DFT results

## aluminate sodalite Sr4Al6O12S, Ge_Al center, 1 in 12
DFT (PBEsol) results
substitution energy: 5.24 eV

## orthorhombic SrCa2Te3(001) (Immm), 20.4 Å film
DFT (PBEsol) results
surface energy σ: 0.71 J/m^2

## trigonal CsCdTlCl6(11-20) (P312), 10.2 Å film
r2SCAN meta-GGA results
surface energy σ: 0.17 J/m^2

## Sc12TiAl3 (P4/mmm), neutral Ti-on-Al antisite (site 2 of 2), 32-atom cell, from the pure elements
r2SCAN meta-GGA results
defect formation enthalpy ΔHf: 1.83 eV

## hexagonal ScNi2Al3 (P63/mmc)
r2SCAN meta-GGA results
unit-cell edge length a: 4.038 Å
lattice parameter c: 12.50 Å

## cubic perovskite strontium metasilicate, Sc_Sr center, 1 in 8
r2SCAN meta-GGA results
remark: doubtful: the moment doesn't fit the electron count, so bands are partly filled on this k-mesh
total magnetization of the cell: 0.798 Bohr magnetons
max. atomic spin moment ms: 0.663 Bohr magnetons

## monoclinic Ag7InSn2 (C2/m)
r2SCAN meta-GGA results
DOS near EF (about ±0.4 eV): 0.291 states/eV per atom
shear modulus (VRH average): 19.91 GPa
Young's modulus E in the Hill approximation: 55.31 GPa
ΔH_mix relative to Ag7Sn3 (C2/m) and Ag7In3 (C2/m): 3.526 meV/atom
Hill-averaged Poisson ratio: 0.389
longitudinal wave velocity of the polycrystalline aggregate: 3.389 km/s

## ZrSe2I2 (C2/m)
r2SCAN+D3(BJ) results
enthalpy of formation: -1.19 eV atom⁻¹

## rhombohedral MnPdS2 (R-3m)
r2SCAN meta-GGA results
DOS near EF (about ±0.2 eV): 0.377 states/eV per atom
mean Fermi speed: 3.384 10⁵ m/s
spin polarisation near the Fermi level: 26.19 %
max. atomic spin moment ms: 3.323 Bohr magnetons

## monoclinic Pd2SeS3 (P21)
DFT-LDA results
remark: doubtful: it includes the strain energy of another functional's geometry
enthalpy of formation: -0.34 eV atom⁻¹

## monoclinic RbNaCuP (P21/m)
GW (G0W0 from HSE06) results
calculated band gap Eg: 1.70 eV

## orthorhombic SrO3(100) (Aea2), 11.7 Å film
HSE06 hybrid DFT results
average nearest-neighbor distance ⟨dNN⟩: 1.694 Å
height difference between the highest and lowest nuclei in the film: 10.39 Å
min. internuclear distance: 1.419 Å

## ThOPo (P4/nmm)
HSE06+D3(BJ) results
calculated band gap Eg: 1.16 eV

## monoclinic Ga5AlAsSb5 (Pm), B_Ga center (site 5 of 5), 1 in 20
PET-OMat-S+D3(BJ) (machine-learned potential) results
substitution energy: 1.95 eV

## tetragonal MgNbPd6 (P4/mmm), Ti_Nb center, 1 in 4
HSE06 hybrid DFT results
substitution energy: -0.55 eV

## cubic MnPdNi4 (F-43m), V_Pd (q = 0) center, 24-atom cell
DFT (PBEsol) results
DOS near EF (about ±0.4 eV): 1.441 states/eV per atom
spin polarisation near the Fermi level: -19.41 %
total magnetization of the cell: 20.95 Bohr magnetons
max. atomic spin moment ms: 3.757 Bohr magnetons

## Ca2LaSbO6 (P21/c), (001) surface, 16.5 Å film
r2SCAN meta-GGA results
remark: doubtful: the cells may differ in a second way, such as a distortion that only some of them made, so their differences needn't come from the stated change
E_vac − E_VBM: 4.64 eV

## orthorhombic Sc3Mn2CuPb3 (Amm2)
DFT (PBEsol) results
ρ: 8.562 g/cm^3
average nearest-neighbor distance ⟨dNN⟩: 2.781 Å
unit-cell edge length a: 4.273 Å
cell length b: 12.08 Å
lattice parameter c: 6.988 Å
average distance between Cu and its 12 nearest neighbours: 3.050 Å

## monoclinic BaAu3Si (C2/m), Hf_Ba center, 1 in 6
HSE06 hybrid DFT results
substitution energy: 2.19 eV

## tetragonal LaRh2PtB (P4/mmm), V_Pt (q = 0) center, 30-atom cell
r2SCAN meta-GGA results
DOS near EF (about ±0.4 eV): 0.228 states/eV per atom

## hexagonal AuCu3 (P63/mmc), Mn_Cu center, 1 in 18
DFT (PBEsol) results
spin polarisation near the Fermi level: -8.00 %
total magnetization of the cell: 3.835 Bohr magnetons
max. atomic spin moment ms: 3.700 Bohr magnetons

## WRu3Si2 (P4/mmm), (101) surface, 11.0 Å film
rev-vdW-DF2 results
electron work function: 4.61 eV

## InAu2SbBi2 (R3m)
mBEEF results
DOS near EF (about ±0.2 eV): 0.371 states/eV per atom

## hexagonal Ca2Cu2PAs (P-6m2), Cu_Ca (q = 0) center, 24-atom cell, from the pure elements
HSE06 hybrid DFT results
remark: doubtful: it includes the strain energy of another functional's geometry
defect formation enthalpy ΔHf: 3.49 eV

## NaReF6 (Fm-3m)
SevenNet-0 (machine-learned potential) results
longitudinal wave velocity of the polycrystalline aggregate: 3.307 km/s
polycrystalline shear wave velocity: 1.624 km/s
θD from the mean sound velocity: 202.6 K

## Zr2PtGe2 (C2/m)
HSE06 hybrid DFT results
average volume per atom: 18.0 Å³/atom

## HfIr5Al4 (P4/mmm), (110) surface, 8.4 Å film
BEEF-vdW results
electron work function: 4.98 eV

## orthorhombic GaAlN2(010) (Pna21), 12.6 Å film
DFT (PBEsol) results
electron affinity (EA): 3.41 eV

## Hf3NbAl2C2 (P3m1), (11-20) surface, 8.0 Å film
optB88-vdW results
electron work function: 3.49 eV

## C14 Laves phase ScTc2
r2SCAN+SOC results
DOS near EF (about ±0.4 eV): 0.854 states/eV per atom

## Cu2ZnGeTe4 (I-42m)
MS1 results
calculated E_LUMO − E_HOMO: 0.000 eV

## rhombohedral SrZrN2 (R-3m)
DFT (PBEsol) results
calculated E_LUMO − E_HOMO: 0.181 eV